Computed values

Within r²SCAN with semicore states, an O atom (bonded to 2 In and 2 Zn at 1.94 to 2.43 Å) in a-InGaZnO4 (low density, 5.24 g/cc) (quenched structure 7, no defects) (remark: such values missed their lab check; a learned potential made the glass) is found to have a ¹⁷O quadrupolar coupling constant C_Q of 2.28 MHz.